Q: What does PET-OMat-S (machine-learned potential) give for Ag2Ni [Immm]?
A: The lowest Γ-point phonon frequency excluding acoustic modes (imaginary reported as negative) is 118.7 cm⁻¹.

Q: What does PET-OMAD-S (machine-learned potential) give for GaCuRu [I4mm]?
A: The lowest Γ-point phonon frequency excluding acoustic modes (imaginary reported as negative) is 190.5 cm⁻¹.

Q: What does r2SCAN give for Ga2YBN4 [P3m1]?
A: The lowest Γ-point phonon frequency excluding acoustic modes (imaginary reported as negative) is -131.1 cm⁻¹ and the ε_∞ (isotropic average) is 6.624.

Q: What does r2SCAN give for GaIn3Sb4 [R3m]?
A: The lowest Γ-point phonon frequency excluding acoustic modes (imaginary reported as negative) is 30.05 cm⁻¹.

Task: estimate the PBEsol result for Al2NiRu [P4/mmm] (+2% biaxial strain in the (001) plane).
Answer: lowest Γ-point phonon frequency excluding acoustic modes (imaginary reported as negative) 155.6 cm⁻¹

Q: What does r2SCAN+rVV10 give for tetragonal LaOBiS2 (-0.75% uniaxial strain along [110])?
A: The lowest Γ-point phonon frequency excluding acoustic modes (imaginary reported as negative) is -79.11 cm⁻¹.

Q: What does MACE-MPA-0 (machine-learned potential) give for MoZr4N5 [R-3m]?
A: The lowest Γ-point phonon frequency excluding acoustic modes (imaginary reported as negative) is 39.78 cm⁻¹.

Task: estimate the PBEsol result for 3C-SiC [F-43m] (-1% biaxial strain in the (111) plane).
Answer: lowest Γ-point phonon frequency excluding acoustic modes (imaginary reported as negative) 794.1 cm⁻¹, ε_∞ (isotropic average) 7.026, direction-averaged n(0) 2.651 and double refraction (n_e − n_o) 0.017
In experiments on unstrained SiC (3C, F-43m), the electronic permittivity is 6.52 (index squared extrapolated to zero photon energy, refractive index extrapolation). In experiments on unstrained SiC (hexagonal (synthetic moissanite), P63mc), the size of the birefringence is 0.043 (single crystal, at 589 nm). In experiments on unstrained SiC (β, F-43m), the refractive index is 2.63 (at 589 nm).

Task: estimate the LAK result for B1 CsI (+1.5% biaxial strain in the (001) plane).
Answer: lowest Γ-point phonon frequency excluding acoustic modes (imaginary reported as negative) 62.86 cm⁻¹

Task: estimate the r2SCAN result for hexagonal Li3P [P63/mmc].
Answer: lowest Γ-point phonon frequency excluding acoustic modes (imaginary reported as negative) 132.1 cm⁻¹

Q: What does PBEsol give for Ga3AlP4 [P-43m] (-2.4% biaxial strain in the (001) plane)?
A: The lowest Γ-point phonon frequency excluding acoustic modes (imaginary reported as negative) is 90.62 cm⁻¹.

Q: What does PBEsol give for HfCSe4 [C2/m]?
A: The lowest Γ-point phonon frequency excluding acoustic modes (imaginary reported as negative) is -113.9 cm⁻¹.

Task: estimate the LDA result for MoTi [Cmmm].
Answer: lowest Γ-point phonon frequency excluding acoustic modes (imaginary reported as negative) 183.6 cm⁻¹

Q: What does PBEsol give for ZnCNi3 [Pm-3m] (on the lattice of MgCNi3)?
A: The lowest Γ-point phonon frequency excluding acoustic modes (imaginary reported as negative) is 140.3 cm⁻¹.

Q: What does SevenNet-0+D3(BJ) (machine-learned potential) give for GaAlCu2O4 [P-3m1]?
A: The lowest Γ-point phonon frequency excluding acoustic modes (imaginary reported as negative) is 47.75 cm⁻¹.

Q: What does SevenNet-l3i5 (machine-learned potential) give for Hf2LaKSe6 [P4/mmm]?
A: The lowest Γ-point phonon frequency excluding acoustic modes (imaginary reported as negative) is -68.08 cm⁻¹.

Q: What does PET-OMat-S (machine-learned potential) give for TeO2Se [P4/mmm]?
A: The lowest Γ-point phonon frequency excluding acoustic modes (imaginary reported as negative) is -163.7 cm⁻¹.

Task: estimate the PBEsol result for NbSrO3 [Pm-3m] (at 20 GPa).
Answer: lowest Γ-point phonon frequency excluding acoustic modes (imaginary reported as negative) 131.5 cm⁻¹

Task: estimate the PBEsol result for ScInO3 [C2/m] (at 5 GPa).
Answer: lowest Γ-point phonon frequency excluding acoustic modes (imaginary reported as negative) 57.22 cm⁻¹, ε_∞ (isotropic average) 4.584 and direction-averaged n(0) 2.141

Task: estimate the PET-OMAD-S (machine-learned potential) result for ScBN2 [P3m1].
Answer: lowest Γ-point phonon frequency excluding acoustic modes (imaginary reported as negative) 76.30 cm⁻¹

Task: estimate the SevenNet-0 (machine-learned potential) result for alpha-MoSi2 [I4/mmm].
Answer: lowest Γ-point phonon frequency excluding acoustic modes (imaginary reported as negative) 185.1 cm⁻¹

Q: What does MACE-MPA-0 (machine-learned potential) give for NbSi4C5 [Imm2]?
A: The lowest Γ-point phonon frequency excluding acoustic modes (imaginary reported as negative) is 145.9 cm⁻¹.

Task: estimate the MACE-MPA-0+D3(BJ) (machine-learned potential) result for tetragonal perovskite TiBaO3 (+3% biaxial strain in the (110) plane, other dimensions held).
Answer: lowest Γ-point phonon frequency excluding acoustic modes (imaginary reported as negative) -210.2 cm⁻¹

Task: estimate the r2SCAN result for MoPt2-type Ni2V.
Answer: lowest Γ-point phonon frequency excluding acoustic modes (imaginary reported as negative) 189.3 cm⁻¹